Calculated properties

Compound  System  Functional  Remark  net areal density of W atoms added per cycle at 100 °C [atoms/nm²]  net areal density of W atoms added per cycle at 300 °C [atoms/nm²]  net areal density of W atoms added per cycle at 400 °C [atoms/nm²]
WBr5/Zn(C2H5)2 thermal ALD process for W on W(110)  doses: 10 Pa for 2 s then 100 Pa for 10 s, with 5 s purges  a mean-field microkinetic model on optB88-vdW//rev-vdW-DF2 (worse than guessing on published processes)  this model missed its lab check; no growth of W, with solid C favoured; that may be false, as this functional puts deposition too far uphill  0.00  0.00  0.00